{"compound": "BaNiO6RhSr", "space_group": "F-43m, No. 216", "method": "PET-OMat-S (machine-learned potential)", "longitudinal sound velocity vl (polycrystalline) [km s⁻¹]": 5.745, "polycrystalline shear wave velocity [km s⁻¹]": 3.160, "Debye characteristic temperature from elastic data [K]": 446.6}
{"compound": "CaPt2Y", "space_group": "P4/mmm, No. 123", "system": "uniaxially strained by +1.5% along [001]", "method": "DFT (PBEsol)", "volume [Å³ per atom]": 20.7}
{"compound": "AuTa", "space_group": "P4/nmm, No. 129", "method": "r2SCAN meta-GGA", "a-axis lattice constant [Å]": 2.876, "c-axis length [Å]": 8.510, "theoretical density [g/cm3]": 17.83, "mean NN distance [Å]": 2.876}
{"compound": "Al4AsPSb2", "space_group": "Amm2, No. 38", "method": "DFT-LDA", "volume [Å³ per atom]": 24.8}
{"compound": "IrPt2", "space_group": "P-3m1, No. 164", "method": "r2SCAN-L", "theoretical E_gap [eV]": 0.00}
{"compound": "Cd4PbS3Te2", "space_group": "R3m, No. 160", "method": "HSE06 hybrid DFT", "theoretical direct gap Eg,dir [eV]": 1.081}
{"compound": "PZn2Zr6", "space_group": "P-62m, No. 189", "method": "DFT-LDA", "electronic DOS in a window of about ±0.2 eV centered on the Fermi energy [states/eV per atom]": 1.294}
{"compound": "Rb2PdF5", "space_group": "P4/mmm", "system": "-2.4% biaxial strain in the (100) plane", "method": "SevenNet-l3i5 (machine-learned potential)", "total energy per atom referenced to zero strain [meV per atom]": 4.500, "mean in-plane stress (negative in compression) [GPa]": -1.521}